Computed values

According to RPBE//rev-vdW-DF2, the reaction Co(acac)3* → Co(acac)2* + acac* on Si-terminated CoSi2(111) precovered with 4.0 Si per nm² (1.49 nm² cell, acac: acetylacetonate) (remark: the surface itself rearranges; DFT didn't follow the whole path) has a reverse activation barrier from the separately adsorbed products of 0.85 eV.